First-principles data

According to ωB97M-V//ωB97X-D3(BJ), gaseous CHCl (name: chloromethylene) (remark: a ground state's spin is unsure) has a singlet–triplet splitting ΔE_ST (triplet minus singlet, no ZPE) of 0.30 eV.